Calculated properties

Crystal  Space group  Functional  Electronic density of states at the Fermi level N(E_F) [per eV per atom]
RhAu5Zn8  I-4  r²SCAN  0.31
Rb4ScU3S8  R-3m  r2SCAN+rVV10  0.18
Y2In3PaTe6  C2/m  r2SCAN+rVV10  0.26
LaRh6Sn3Si  P-6m2  r²SCAN  0.47
ZrPdCu  I4mm  r²SCAN  0.45
YMn2AlC  Cmcm  r²SCAN  0.32
Mg17Ga12  I-43m  r²SCAN  0.32
YScAg2  Fm-3m  r²SCAN  0.67
Zr3Cu2Zn  Fd-3m  r²SCAN  1.02
RhIrAl2  P4/mmm  r²SCAN  0.26
Sr2Pd3PtAs4  P-4m2  r²SCAN  0.48
CuFe(PO4)2  P1  r2SCAN+U  0.14
Y3SnSe2  C2/c  r2SCAN+rVV10  0.27
CuCoMnTe3  P21/m  r2SCAN+rVV10  0.30
Sr5Ge2Bi2  Cmce  r2SCAN+rVV10  0.15
Mg2Pt5GaB2  P4/mbm  r²SCAN  0.33